DFT results

At the harmonic transition-state theory on optB88-vdW//rev-vdW-DF2 level, breakdown of CHCHCCHCHCHC already adsorbed on rhodium (100) into CCHCHCHC* and C2H2* (remark: the same calculation in rev-vdW-DF2 missed its lab check on barriers) shows a log10 of the forward rate constant in s⁻¹ (200 °C) of 1.3, a log10 of the forward rate constant in s⁻¹ (300 °C) of 3.4, a log10 of the forward rate constant in s⁻¹ (400 °C) of 4.9 and a log10 of the backward rate constant in s⁻¹ (300 °C, per site at unit coverages) of 0.9.
At the harmonic transition-state theory on RPBE//rev-vdW-DF2 level, the reaction Al(Me-amd)Cl2* → Al(Me-amd)Cl* + Cl* on Al/Cu-terminated θ-CuAl2(101) (Me-amd: N,N'-dimethylacetamidinate) (remark: an earlier saddle may be higher; no saddle was found on the path) shows a log10 of the forward rate constant in s⁻¹ (200 °C) of 13.0, a log10 of the forward rate constant in s⁻¹ (300 °C) of 13.1, a log10 of the forward rate constant in s⁻¹ (400 °C) of 13.1, a log10 of the backward rate constant in s⁻¹ (300 °C, per site at unit coverages) of 12.2 and a log10 of the reaction probability per collision from the gas (300 °C) of -6.0.
At the harmonic transition-state theory on optB88-vdW//rev-vdW-DF2 level, the reaction NH* + O* → OH* + N* on Si-terminated CoSi2(111) precovered with 9.9 N per nm² (slab cell with a surface area of 1.12 nm²) (remark: the same calculation in rev-vdW-DF2 missed its lab check on clean surfaces' barriers; the surface itself rearranges; the layer rearranges into a higher form than its reference, and a lower one may exist; an adsorbed state may be short-lived; the program warned about an electronic state; may include a further rebuilding of the surface; a lower minimum lies just before the saddle) shows a log10 of the forward rate constant in s⁻¹ (200 °C, per site at unit coverages) of 13.0, a log10 of the forward rate constant in s⁻¹ (300 °C, per site at unit coverages) of 13.1 and a log10 of the forward rate constant in s⁻¹ (400 °C, per site at unit coverages) of 13.1.
At the harmonic transition-state theory on optB88-vdW//rev-vdW-DF2 level, CH3NCH2* → CH2NCH2* + H* on the Al-terminated Ni2Al3(10-11) surface (remark: the same calculation in rev-vdW-DF2 missed its lab check on barriers) shows a log10 of the forward rate constant in s⁻¹ (200 °C) of 6.2, a log10 of the forward rate constant in s⁻¹ (300 °C) of 7.4, a log10 of the forward rate constant in s⁻¹ (400 °C) of 8.2, a log10 of the backward rate constant in s⁻¹ (300 °C, per site at unit coverages) of 7.8 and a log10 of the reaction probability per collision from the gas (300 °C) of 0.0.
According to harmonic transition-state theory on r²SCAN+rVV10//rev-vdW-DF2, NH3* → NH2* + H* on Mo(321) precovered with 2.7 CH2CHCH2/nm² (slab cell with a surface area of 1.11 nm²) (remark: the same calculation in rev-vdW-DF2 missed its lab check on clean surfaces' barriers) has a log10 of the forward rate constant in s⁻¹ (200 °C) of 7.8, a log10 of the forward rate constant in s⁻¹ (300 °C) of 8.5, a log10 of the forward rate constant in s⁻¹ (400 °C) of 9.0 and a log10 of the backward rate constant in s⁻¹ (300 °C, per site at unit coverages) of -4.0.
According to harmonic transition-state theory on RPBE//rev-vdW-DF2, the surface reaction Al(N(CH3)2)3(ads) + RuCl2(CO)3(ads) → Al(N(CH3)2)3Cl(ads) + RuCl(CO)3(ads) on Al/Ru-terminated RuAl(110) (remark: the saddle is only one stage's, and another may be higher; a much lower path may exist; DFT didn't follow the whole path) has a log10 of the forward rate constant in s⁻¹ (200 °C, per site at unit coverages) of -18.8, a log10 of the forward rate constant in s⁻¹ (300 °C, per site at unit coverages) of -13.2, a log10 of the forward rate constant in s⁻¹ (400 °C, per site at unit coverages) of -9.2 and a log10 of the backward rate constant in s⁻¹ (300 °C, per site at unit coverages) of -12.3.
According to harmonic transition-state theory on RPBE//rev-vdW-DF2, the reaction cyclo[CH2CH2CH2CH2CH2CH2CH2CH2]* → cyclo[CH2CH2CH2CH2CH2CH2CH2CH]* + H* on Ir(100) (remark: the reactant is unbound in this method, so this means little) has a log10 of the forward rate constant in s⁻¹ (200 °C) of 9.0, a log10 of the forward rate constant in s⁻¹ (300 °C) of 9.6 and a log10 of the forward rate constant in s⁻¹ (400 °C) of 10.1.
At the harmonic transition-state theory on rev-vdW-DF2 level, the reaction SiBrI* → SiBr* + I* on Si/Ti-terminated C54-TiSi2(131) (axes a < b < c) (remark: this method missed its lab check on barriers; a bond is so stretched that an adsorbate may be little more than its pieces; the saddle has no imaginary mode on a rigid slab; further bonds break past the saddle) shows a log10 of the forward rate constant in s⁻¹ (200 °C) of 9.9, a log10 of the forward rate constant in s⁻¹ (300 °C) of 10.6 and a log10 of the forward rate constant in s⁻¹ (400 °C) of 11.1.
According to harmonic transition-state theory on RPBE//rev-vdW-DF2, the reaction NiCp2* + H* → Ni(Cp)* + CpH* on Ni/Si-terminated NiSi(111) precovered with 2.6 H per nm² (slab cell with a surface area of 1.54 nm²) (remark: the layer rearranges into a higher form than its reference, and a lower one may exist; the path may rise further; the barrier may be too low, as DFT didn't follow the whole path; only an estimate, as no saddle converged; may be too fast, as any rise to the separated fragments isn't counted) has a log10 of the forward rate constant in s⁻¹ (200 °C, per site at unit coverages) of 3.3, a log10 of the forward rate constant in s⁻¹ (300 °C, per site at unit coverages) of 5.0 and a log10 of the forward rate constant in s⁻¹ (400 °C, per site at unit coverages) of 6.2.
At the harmonic transition-state theory on r²SCAN+rVV10//rev-vdW-DF2 level, AlH(CH3)2* → Al(CH3)2* + H* on Al/Rh-terminated RhAl(110) with 3.0 preadsorbed CH2CHCH2 per nm² (slab cell with a surface area of 1.01 nm²) (remark: the same calculation in rev-vdW-DF2 missed its lab check on clean surfaces' barriers) shows a log10 of the forward rate constant in s⁻¹ (200 °C) of 11.7, a log10 of the forward rate constant in s⁻¹ (300 °C) of 11.9, a log10 of the forward rate constant in s⁻¹ (400 °C) of 12.1, a log10 of the backward rate constant in s⁻¹ (300 °C, per site at unit coverages) of 10.0 and a log10 of the reaction probability per collision from the gas (300 °C, if the layer doesn't block it) of 0.0.
According to harmonic transition-state theory on RPBE//rev-vdW-DF2, the splitting of adsorbed C2H6 into adsorbed C2H5 and one hydrogen adatom on the silicon-terminated (210) face of HfSi (axis lengths b < c < a) has a log10 of the forward rate constant in s⁻¹ (200 °C) of 0.1, a log10 of the forward rate constant in s⁻¹ (300 °C) of 2.2, a log10 of the forward rate constant in s⁻¹ (400 °C) of 3.7, a log10 of the backward rate constant in s⁻¹ (300 °C, per site at unit coverages) of 9.9 and a log10 of the reaction probability per collision from the gas (300 °C) of -13.5.
At the harmonic transition-state theory on optB88-vdW//rev-vdW-DF2 level, N2H4* → 2 NH2* on CH3-precovered Ru(0001) (5.9 CH3/nm²) (slab cell with a surface area of 1.02 nm²) (remark: the same calculation in rev-vdW-DF2 missed its lab check on clean surfaces' barriers) shows a log10 of the forward rate constant in s⁻¹ (200 °C) of 11.3, a log10 of the forward rate constant in s⁻¹ (300 °C) of 11.6, a log10 of the forward rate constant in s⁻¹ (400 °C) of 11.8 and a log10 of the backward rate constant in s⁻¹ (300 °C, per site at unit coverages) of -5.0.
According to harmonic transition-state theory on optB88-vdW//rev-vdW-DF2, the transfer of one chlorine atom from SiCl4* to the surface, leaving SiCl3*, on Co/Si-terminated CoSi(100) at an initial coverage of 20.5 Co* per nm² (slab cell with a surface area of 1.17 nm²) (remark: the same calculation in rev-vdW-DF2 missed its lab check on clean surfaces' barriers; may be too fast, as any rise to the separated fragments isn't counted; further bonds break past the saddle) has a log10 of the forward rate constant in s⁻¹ (200 °C) of 9.2, a log10 of the forward rate constant in s⁻¹ (300 °C) of 9.7, a log10 of the forward rate constant in s⁻¹ (400 °C) of 10.2 and a log10 of the reaction probability per collision from the gas (300 °C) of -0.5.
According to harmonic transition-state theory on rev-vdW-DF2, dissociation of adsorbed SiH2Cl2 into SiH2Cl* and Cl* on the Ru/Si-terminated (110) surface of CsCl-type RuSi at an extra Si precoverage of 14.4 nm⁻² (slab cell with a surface area of 0.97 nm²) (remark: this method missed its lab check on clean surfaces' barriers) has a log10 of the forward rate constant in s⁻¹ (200 °C) of 2.3, a log10 of the forward rate constant in s⁻¹ (300 °C) of 4.0, a log10 of the forward rate constant in s⁻¹ (400 °C) of 5.2 and a log10 of the reaction probability per collision from the gas (300 °C) of -8.8.
According to harmonic transition-state theory on rev-vdW-DF2, the reaction AlH(acac)* → Al(acac)* + H* on Al-terminated NiAl(100) (acac: acetylacetonate) (remark: this method missed its lab check on barriers) has a log10 of the forward rate constant in s⁻¹ (200 °C) of 7.8, a log10 of the forward rate constant in s⁻¹ (300 °C) of 8.8, a log10 of the forward rate constant in s⁻¹ (400 °C) of 9.6 and a log10 of the backward rate constant in s⁻¹ (300 °C, per site at unit coverages) of 10.4.
According to harmonic transition-state theory on RPBE//rev-vdW-DF2, the reaction Zr(CH3NCH2)* → Zr* + CH3NCH2* on Al-terminated D023-ZrAl3(110) has a log10 of the forward rate constant in s⁻¹ (200 °C) of 0.9, a log10 of the forward rate constant in s⁻¹ (300 °C) of 3.0, a log10 of the forward rate constant in s⁻¹ (400 °C) of 4.4 and a log10 of the backward rate constant in s⁻¹ (300 °C, per site at unit coverages) of 10.7.
According to harmonic transition-state theory on r²SCAN+rVV10//rev-vdW-DF2, the reaction Al(EtCp)I* → Al(EtCp)* + I* on Al/Ir-terminated IrAl(110) (remark: the same calculation in rev-vdW-DF2 missed its lab check on barriers; an adsorbate's ring lies on the surface, and has nearly left its metal; the barrier may be far too high, as the path may not begin at the reactant's lowest pose; no saddle, as the path falls straight to the products) has a log10 of the forward rate constant in s⁻¹ (200 °C) of 6.7, a log10 of the forward rate constant in s⁻¹ (300 °C) of 8.0 and a log10 of the forward rate constant in s⁻¹ (400 °C) of 9.0.
At the harmonic transition-state theory on optB88-vdW//rev-vdW-DF2 level, the reaction HfH(NH2)CpCl* → HfHCpCl* + NH2* on Hf/N-terminated HfN(100) (remark: the same calculation in rev-vdW-DF2 missed its lab check on barriers) shows a log10 of the forward rate constant in s⁻¹ (200 °C) of 3.9, a log10 of the forward rate constant in s⁻¹ (300 °C) of 5.5, a log10 of the forward rate constant in s⁻¹ (400 °C) of 6.6 and a log10 of the backward rate constant in s⁻¹ (300 °C, per site at unit coverages) of 11.4.
According to harmonic transition-state theory on RPBE//rev-vdW-DF2, the dissociation of adsorbed SiH3CH3 into adsorbed CH3 and SiH3 on Si-terminated TaSi2(10-12) with 6.5 preadsorbed I atoms per nm² (slab cell with a surface area of 1.53 nm²) (remark: the surface itself rearranges; an adsorbed state may be short-lived; the barrier may be far too high, as the path may not begin at the reactant's lowest pose; the search may have missed a lower arrangement of the layer; only an estimate, as no saddle converged; the reactant is unbound in this method, so this means little) has a log10 of the forward rate constant in s⁻¹ (200 °C) of -21.3, a log10 of the forward rate constant in s⁻¹ (300 °C) of -15.9 and a log10 of the forward rate constant in s⁻¹ (400 °C) of -12.1.
At the harmonic transition-state theory on r²SCAN+rVV10//rev-vdW-DF2 level, the reaction SiF3CH3* → CH3* + SiF3* on Si-terminated Mo5Si3(110) (remark: the same calculation in rev-vdW-DF2 missed its lab check on barriers) shows a log10 of the forward rate constant in s⁻¹ (200 °C) of -7.3, a log10 of the forward rate constant in s⁻¹ (300 °C) of -4.1, a log10 of the forward rate constant in s⁻¹ (400 °C) of -1.8, a log10 of the backward rate constant in s⁻¹ (300 °C, per site at unit coverages) of -6.8 and a log10 of the reaction probability per collision from the gas (300 °C) of -16.8.
According to harmonic transition-state theory on optB88-vdW//rev-vdW-DF2, the surface step SiH4* + F* → SiH3* + HF* on Si-terminated tetragonal MoSi2(112) with 16.9 F per nm² already adsorbed (slab cell with a surface area of 1.24 nm²) (remark: the same calculation in rev-vdW-DF2 missed its lab check on clean surfaces' barriers; the surface itself rearranges; the layer has a lower arrangement that the search missed; the layer rearranges into a lower form than its reference; may include a further rebuilding of the surface; the barrier may be too low, as DFT didn't follow the whole path) has a log10 of the forward rate constant in s⁻¹ (200 °C, per site at unit coverages) of -15.1, a log10 of the forward rate constant in s⁻¹ (300 °C, per site at unit coverages) of -10.2 and a log10 of the forward rate constant in s⁻¹ (400 °C, per site at unit coverages) of -6.8.
At the harmonic transition-state theory on optB88-vdW//rev-vdW-DF2 level, the reaction CHOH* → HCO* + H* on Al/Cu-terminated η2-CuAl(001) (axes b < c < a) (remark: the same calculation in rev-vdW-DF2 missed its lab check on barriers) shows a log10 of the forward rate constant in s⁻¹ (200 °C) of 7.8, a log10 of the forward rate constant in s⁻¹ (300 °C) of 8.7, a log10 of the forward rate constant in s⁻¹ (400 °C) of 9.3 and a log10 of the backward rate constant in s⁻¹ (300 °C, per site at unit coverages) of 1.7.
According to harmonic transition-state theory on rev-vdW-DF2, the reaction IrCl(CO)3* → IrCl(CO)2* + CO* on Si-terminated IrSi(011) (axes b < a < c) precovered with 7.6 CH3 per nm² (slab cell with a surface area of 1.57 nm²) (remark: this method missed its lab check on clean surfaces' barriers; an adsorbed state may be short-lived; the layer rearranges into a higher form than its reference, and a lower one may exist; may be too fast, as any rise to the separated fragments isn't counted) has a log10 of the forward rate constant in s⁻¹ (200 °C) of 2.8, a log10 of the forward rate constant in s⁻¹ (300 °C) of 4.1 and a log10 of the forward rate constant in s⁻¹ (400 °C) of 5.0.
According to harmonic transition-state theory on RPBE//rev-vdW-DF2, the reaction Ni(CH2CHCH2)(Cp)* → Ni(CH2CCH2)(Cp)* + H* on Ni-terminated δ-Ni2Si(100) (axes b < a < c) precovered with 4.8 I per nm² (slab cell with a surface area of 1.05 nm²) (remark: the barrier may be too high, as the path starts above the reactants' lowest state; the layer rearranges into a higher form than its reference, and a lower one may exist; a lower path may have been missed; may be too fast, as any rise to the separated fragments isn't counted; the reactant is unbound in this method, so this means little) has a log10 of the forward rate constant in s⁻¹ (200 °C) of 0.2, a log10 of the forward rate constant in s⁻¹ (300 °C) of 2.5 and a log10 of the forward rate constant in s⁻¹ (400 °C) of 4.1.
At the harmonic transition-state theory on rev-vdW-DF2 level, loss of the CH3N(CH3)CH2CHN(CH3)CH3 ligand from adsorbed Co(CH3N(CH3)CH2CHN(CH3)CH3)Cl2, giving CoCl2* + CH3N(CH3)CH2CHN(CH3)CH3*, on Co(0001) (remark: this method missed its lab check on barriers) shows a log10 of the forward rate constant in s⁻¹ (200 °C) of 11.7, a log10 of the forward rate constant in s⁻¹ (300 °C) of 11.8 and a log10 of the forward rate constant in s⁻¹ (400 °C) of 12.0.